Simulation summary

Ti₂AlN (space group #194), ruthenium atom occupying a titanium lattice site by optB86b-vdW on r2SCAN geometries (remark: not checked against measurements) => defect formation energy of dissolved Ru, chemical potentials fixed by bulk Ru and bulk Ti 2.20 eV
Rh (elemental rhodium) (space group #225), sulfur at a substitutional site by RPBE (remark: not checked against measurements) => formation energy above that of the most favorable S site 0.00 eV
Hf-site Ta in free-standing 1T-HfSe₂ single layer by r2SCAN+rVV10 (remark: such values missed their lab check) => charge-state transition level (+/0) referenced to the VBM 0.54 eV, charge-state transition level (+/0) under the CBM 0.41 eV, absolute (+1/0) transition level (vacuum level = 0) -5.36 eV, charge-state transition level (0/-) referenced to the VBM 0.94 eV, charge-state transition level (0/-) under the CBM 0.01 eV, absolute (0/-1) transition level (vacuum level = 0) -4.96 eV
H/Si(110) surface, H-covered everywhere but the reaction site, reaction In(CH3)3(g) → In(CH3)2* + CH3* (dissociative adsorption) at two bonded surface atoms (bare Si and bare Si), 1.25 nm² cell by r2SCAN+rVV10 (remark: this method missed its lab check on barriers; no saddle was found; the barrier from the intact adsorbed state is unknown) => activation energy relative to the initial point of the path 0.00 eV
third transition state in the aqueous cleavage of the Si-N bond of Si(NH2)2F-NHSiH3 (a cluster model of silicon nitride) by acid hydrolysis with H3O⁺, 6 further explicit waters, etchant at 1 mol/L, associative path; at this point: 2 H transfers by ωB97M-V/SMD//B3LYP-D4 => Si(central)–N(leaving) Wiberg index 0.80, q_IAO(central Si) 1.82 e, IAO partial charge of the leaving nitrogen atom -1.18 e
clean Ru(0001), reaction Hf(NMe2)4 → Hf(NMe2)3* + NMe2* (Hf(NMe2)4 = tetrakis(dimethylamido)hafnium) at a full inhibitor layer of diethyl sulfide (bound by Et2S → C2H5S* + C2H5*; 2.5 per nm²), less one molecule per cell,, 1.57 nm² cell by optB88-vdW//r2SCAN+rVV10 (remark: not checked against measurements; the inhibitors move aside, over an unknown barrier) => energy change of reaction from isolated reactants to adsorbed products -0.91 eV
gas-phase DI process e⁻ + GeF(NH₂) → 2e⁻ + GeF⁺ + NH₂ by CCSD(T)//ωB97X-D3(BJ) (remark: not checked against measurements) => 0 K thermochemical threshold energy 11.40 eV
gas-phase dissociative ionization e⁻ + ZnMe(O2CH) → ZnMe + O2CH⁺ (rearranged) + 2 e⁻ by B2GP-PLYP-D3(BJ)//ωB97X-D3(BJ) (remark: not checked against measurements) => 0 K thermochemical threshold energy 12.11 eV